DFT results

r²SCAN gives NbWMo2Si8 in Pmmm a mass per unit volume of 7.016 g cm⁻³, an average nearest-neighbor distance ⟨dNN⟩ of 2.611 angstrom, a lattice constant a of 3.216 angstrom, a length of lattice vector b of 6.450 angstrom, a c of 7.911 angstrom and a mean bond length between the Nb site and its 10 nearest neighbours of 2.655 angstrom.
r²SCAN gives ZnCu₂GeTeS₃ in Cm, no. 8 a mass per unit volume of 4.959 g cm⁻³, an average nearest-neighbor distance ⟨dNN⟩ of 2.326 angstrom, a lattice constant a of 7.785 angstrom, a length of lattice vector b of 7.658 angstrom, a c of 6.695 angstrom and an angle between the a and c axes of the conventional cell of 124.9 degrees.
r²SCAN gives sodium hydride in R3m, no. 160 a mass per unit volume of 1.430 g cm⁻³, an average nearest-neighbor distance ⟨dNN⟩ of 2.390 angstrom, a lattice constant a of 3.327 angstrom, a c of 17.45 angstrom and a mean bond length between the Na site and its 6 nearest neighbours of 2.409 angstrom. Measurements on NaH (Fm-3m) find a density of 1.39 g/cm³ (relative density).
PBEsol predicts that Ba₂CdBi₂ intermetallic in Cmc2₁, no. 36 has a mass per unit volume of 6.957 g cm⁻³, an average nearest-neighbor distance ⟨dNN⟩ of 3.180 angstrom, a lattice constant a of 4.975 angstrom, a length of lattice vector b of 18.42 angstrom, a c of 8.388 angstrom and a mean radius of the first coordination shell around the barium site of 3.784 angstrom.
r²SCAN predicts that TiTaAgC (titanium tantalum silver carbide) in R3m, no. 160 has a mass per unit volume of 9.968 g cm⁻³, an average nearest-neighbor distance ⟨dNN⟩ of 2.329 angstrom, a lattice constant a of 3.073 angstrom, a c of 21.31 angstrom and a mean bond length between the Ag site and its 13 nearest neighbours of 3.055 angstrom.
PBEsol gives nickel monogermanide in P2₁3, no. 198 a mass per unit volume of 8.634 g cm⁻³, an average nearest-neighbor distance ⟨dNN⟩ of 2.433 angstrom, a lattice constant a of 4.657 angstrom and a mean bond length between the Ni site and its 13 nearest neighbours of 2.665 angstrom.
r²SCAN predicts that LaV₂CoIr intermetallic in Cmcm, no. 63 has a mass per unit volume of 9.273 g cm⁻³, an average nearest-neighbor distance ⟨dNN⟩ of 2.526 angstrom, a lattice constant a of 5.905 angstrom, a length of lattice vector b of 10.14 angstrom, a c of 5.884 angstrom and a mean bond length between the V site and its 4 nearest neighbours of 2.397 angstrom.
r²SCAN gives ZB gallium(III) arsenide (+4.5% [001] uniaxial strain) a mass per unit volume of 5.177 g cm⁻³, an average nearest-neighbor distance ⟨dNN⟩ of 2.472 angstrom, a shortest As–neighbor distance in the first coordination shell of 2.472 angstrom, a maximum first-shell bond length around arsenic of 2.472 angstrom and an average transverse strain of -1.220 %. In the lab, unstrained GaAs (zincblende, F-43m) shows a density of 5.317 g/cm³.
rVV10 predicts that VSeCl in C2/m, no. 12 has a mass per unit volume of 4.488 g cm⁻³, an average nearest-neighbor distance ⟨dNN⟩ of 2.462 angstrom, a length of lattice vector b of 3.319 angstrom, a c of 5.884 angstrom and a mean bond length between the Se site and its 3 nearest neighbours of 2.455 angstrom.
r²SCAN gives Sn₃HfS₆Se₂ in R3̄m, no. 166 a mass per unit volume of 4.983 g cm⁻³, an average nearest-neighbor distance ⟨dNN⟩ of 2.597 angstrom, a lattice constant a of 7.538 angstrom, a c of 17.98 angstrom and a mean bond length between the Hf site and its 6 nearest neighbours of 2.572 angstrom.
r²SCAN gives InGa3As2Sb2 in R3m a mass per unit volume of 5.469 g cm⁻³, an average nearest-neighbor distance ⟨dNN⟩ of 2.541 angstrom, a lattice constant a of 4.254 angstrom and a mean bond length between the Ga site and its 4 nearest neighbours of 2.583 angstrom.
r²SCAN gives TlHCl in I4/mmm, no. 139 a mass per unit volume of 4.551 g cm⁻³, a lattice constant a of 4.417 angstrom and a mean bond length between the Tl site and its 5 nearest neighbours of 3.125 angstrom.
r²SCAN predicts that LiRuPdIn intermetallic in F4̄3m, no. 216 has a mass per unit volume of 9.040 g cm⁻³, an average nearest-neighbor distance ⟨dNN⟩ of 2.698 angstrom, a lattice constant a of 6.231 angstrom and a mean bond length between the Li site and its 8 nearest neighbours of 2.698 angstrom.
r²SCAN gives HfGe (hafnium germanide) in P6₃/mmc, no. 194 (starting model isostructural with NiAs) a mass per unit volume of 10.03 g cm⁻³, an average nearest-neighbor distance ⟨dNN⟩ of 2.751 angstrom, a lattice constant a of 3.813 angstrom, a c of 6.600 angstrom and a minimum nearest-neighbour distance for Hf of 2.751 angstrom.
r²SCAN predicts that Pd₃PtGe₂Si₂ in Amm2, no. 38 has a mass per unit volume of 9.871 g cm⁻³, an average nearest-neighbor distance ⟨dNN⟩ of 2.495 angstrom, a lattice constant a of 3.466 angstrom, a length of lattice vector b of 6.884 angstrom, a c of 10.09 angstrom and a mean bond length between the Pd site and its 6 nearest neighbours of 2.569 angstrom.
HSE06 predicts that LuScNb₂O₈ (lutetium scandium niobium oxide) in I4̄m2, no. 119 has a mass per unit volume of 5.468 g cm⁻³, an average nearest-neighbor distance ⟨dNN⟩ of 1.887 angstrom, a lattice constant a of 7.018 angstrom, a c of 6.582 angstrom and a mean bond length between the Nb site and its 4 nearest neighbours of 1.830 angstrom.